[transition-state theory on ωB97M-V//r2SCAN+rVV10] OH-terminated amorphous HfO2 (6.7 OH nm⁻²), reaction [C6H6N]* + Hf(OiPr)4 → OiPr* + [C6H6N]Hf(OiPr)3 (Hf(OiPr)4 = tetraisopropoxohafnium) at a full inhibitor layer of aniline (bound by aniline + OH* → C6H6N* + H2O; 4.2 per nm²), 1.19 nm² supercell, gas pressure 10 Pa (remark: not checked against measurements; from a constrained structure, not a true saddle; one patch of a glass that a learned potential made; with estimated vibrations): log10 of the reverse rate constant in s⁻¹ (250 °C) = 5.5, log10 of the reaction probability per collision (250 °C) = -10.6
[transition-state theory on optB88-vdW//r2SCAN+rVV10] OH-terminated amorphous SiO2 (4.1 OH nm⁻²), reaction O-[C3H9Si]* + Mo(MeCp)(CO)2(NO) → O-Mo(CO)2(NO)* + [C3H9Si]MeCp (Mo(MeCp)(CO)2(NO) = dicarbonyl(methylcyclopentadienyl)(nitrosyl)molybdenum) at a full inhibitor layer of (dimethylamino)trimethylsilane (bound by SiMe3(NMe2) + H* → SiC3H9* + C2H7N; 2.8 per nm²), 1.45 nm² supercell, gas pressure 10 Pa (remark: not checked against measurements; from a constrained structure, not a true saddle; one patch of a glass that a learned potential made; the final products' energy is unknown; the slab has a lower form; with estimated vibrations): log10 of the net rate per site in s⁻¹, ignoring competing reactions (150 °C) = -42.8, log10 of the net rate per site in s⁻¹, ignoring competing reactions (250 °C) = -34.9, log10 of the net rate per site in s⁻¹, ignoring competing reactions (350 °C) = -29.5
[transition-state theory on r2SCAN+rVV10] bare (111) face of copper, reaction Si(OH)(OtBu)3 → C12H27O4Si* + H* (by O-H scission; Si(OH)(OtBu)3 = tris(tert-butoxy)(hydroxy)silane) at a full inhibitor layer of butanethiol (bound by BuSH → C4H9S* + ½ H2; 6.1 per nm²), less one molecule per cell,, 1.48 nm² supercell, gas pressure 10 Pa (remark: not checked against measurements; a surface atom is drawn up, over an unknown barrier; from a constrained structure, not a true saddle; the inhibitors move aside, over an unknown barrier; with estimated vibrations): Arrhenius activation energy of the reaction from the adsorbed state (250 °C) = 3.51 eV, log10 of the prefactor of the reaction from the adsorbed state in s⁻¹ (250 °C) = 14.1, log10 of the rate constant of the reaction from the adsorbed state in s⁻¹ (250 °C) = -19.7, log10 of the reaction probability per collision (250 °C) = -34.5
[transition-state theory on optB88-vdW//r2SCAN+rVV10] bare TiN(100), tris(acetylacetonato)iridium adsorbed, 1.78 nm² cell, gas at 10 Pa (remark: not checked against measurements; the adsorbed molecule has a nearly broken bond): log10 of the equilibrium fractional coverage by the intact molecule, ignoring reactions (250 °C) = 0.0
[rev-vdW-DF2//r2SCAN+rVV10] bare (110) face of tungsten, reaction Hf(MeCp)2Me2 → C14H19Hf* + H* (by C-H scission; Hf(MeCp)2Me2 = dimethylbis(methylcyclopentadienyl)hafnium) at a full inhibitor layer of butanethiol (bound by BuSH → C4H9S* + ½ H2; 6.1 per nm²), less one molecule per cell,, in-plane cell area 1.48 nm² (remark: not checked against measurements; a product has no bond to the surface, and might desorb; the reference layer relaxed to a lower form): reaction energy (from the separated reactants to the adsorbed products) = 0.67 eV
[transition-state theory on optB88-vdW//r2SCAN+rVV10] bare (0001) face of ruthenium, bis(ethylcyclopentadienyl)ruthenium adsorbed on a full inhibitor layer of butyltrihydroxysilane (bound by Si(nBu)(OH)3 → SiC4H11O3* + ½ H2; 5.1 per nm²), 1.57 nm² supercell, gas pressure 10 Pa (remark: not checked against measurements; with estimated vibrations): log10 of the equilibrium fractional coverage by the intact molecule, ignoring reactions (250 °C) = -6.8
[transition-state theory on rev-vdW-DF2//r2SCAN+rVV10] amorphous MoO3 with 4.1 OH/nm² (model of the native oxide on Mo), reaction Ru(EtCp)(NC4H4) → C11H12NRu* + H* (by C-H scission; Ru(EtCp)(NC4H4) = (ethylcyclopentadienyl)(pyrrolyl)ruthenium), 1.46 nm² supercell, gas pressure 10 Pa (remark: this method missed its lab check on sticking probabilities; an upper limit; from a constrained structure, not a true saddle; its electronic state is in doubt; one patch of a glass that a learned potential made; with estimated vibrations): log10 of the net rate per site in s⁻¹, ignoring competing reactions (150 °C) = -20.3, log10 of the net rate per site in s⁻¹, ignoring competing reactions (250 °C) = -16.2, log10 of the net rate per site in s⁻¹, ignoring competing reactions (350 °C) = -13.9, log10 of the net rate per site in s⁻¹, ignoring competing reactions (450 °C) = -12.2